Computed values

We ran r²SCAN+D3(BJ) on LiMg2Hg in Fm-3m and found that its electronic DOS in a window of about ±0.2 eV centered on the Fermi energy is 0.238 states/eV per atom, its average band velocity magnitude at EF is 11.67 10⁵ m/s, its G_Hill is 34.79 GPa, its VRH-averaged elastic modulus E is 85.09 GPa, its stiffness matrix element C11 is 72.95 GPa and its stiffness matrix element C12 is 40.35 GPa.

Measurements on CaTiO3 (perovskite, Pnma) find a band gap of 3.49 eV (commercial sample). When cubic calcium titanate is calculated with HSE03, the calculated band gap is 3.1 eV.